First-principles data

Compound; Space group; Case; Functional; Remark; Result
YRhAu2; I-4m2, tetragonal; (100) surface plane, 10.4 Å thick layer; LDA; -; theoretical band gap 0.00 eV
ordered Cd0.625Hg0.375Te; P-4, tetragonal; -; r²SCAN+SOC; -; "theoretical widest gap near the Fermi level 0.256 eV; theoretical gap between filled and empty levels 0.256 eV"
Ba3Sr3Sn2PbGe3; C2, monoclinic; -; TM; doubtful: it includes the strain energy of another functional's geometry; energy of formation -0.67 eV/atom
Ni6BSn2; Fm-3m; -; PBEsol; -; density of states within about 0.2 eV of the Fermi level 0.655 states/eV per atom
TaMo3S7Te; P3m1, trigonal; -; r²SCAN+D3(BJ)-ATM; -; density of states within about 0.4 eV of the Fermi level 0.214 states/eV per atom
Ga2NP; Cm, monoclinic; neutral point defect V_Ga (site 1 of 4), 32-atom cell, chemical potentials of the pure elements; PET-MAD-S 1.6 (machine-learned potential); -; defect formation energy 2.66 eV
Mg14ZrAl; Amm2, orthorhombic; -; HISS; -; density of states within about 0.4 eV of the Fermi level 0.382 states/eV per atom
Fe3S; I-4, tetragonal; -; PBEsol; -; "density of states within about 0.4 eV of the Fermi level 0.961 states/eV per atom; spin polarisation near the Fermi level -27.18 %; largest spin moment on one atom 2.228 μB"
Ni2Cu; I41/amd, tetragonal; -; MACE-MPA-0 (machine-learned potential); -; energy of formation 0.04 eV/atom
Pb5SSe3Te; Cm, monoclinic; neutral point defect Pb_Se (site 3 of 3), 30-atom simulation cell; r2SCAN; -; theoretical gap between filled and empty levels 0.000 eV
Fe3PtPdNi7; Pmm2, orthorhombic; neutral point defect V_Pt, 48-atom simulation cell; PBEsol; -; "density of states within about 0.4 eV of the Fermi level 0.890 states/eV per atom; spin polarisation near the Fermi level -57.83 %; net spin moment of the cell 56.11 μB; largest spin moment on one atom 3.032 μB"
Pd3Ge; I4/mcm, tetragonal; point defect Ag_Pd (13-fold site), site fraction 1/24; r²SCAN+D3(BJ)-ATM; -; density of states within about 0.4 eV of the Fermi level 0.282 states/eV per atom
WCo2Pt; Cmcm, orthorhombic; -; r2SCAN; doubtful: a missing or small moment may come from starting with too little spin, or none; energy of formation -0.03 eV/atom
Au2CuSn4; C2/m, monoclinic; neutral point defect Sn_i, 28-atom cell, chemical potentials of the pure elements; PET-OMat-S (machine-learned potential); -; defect formation energy 0.98 eV
macedonite (lead titanate); -; point defect C_O (1-fold site), site fraction 1/18; HSE06; -; "theoretical widest gap near the Fermi level 1.393 eV; theoretical gap between filled and empty levels 1.393 eV; net spin moment of the cell 2 μB; largest spin moment on one atom 0.913 μB"
Be2GeSiAs4; I-4; -; r2SCAN; -; bulk modulus 81 GPa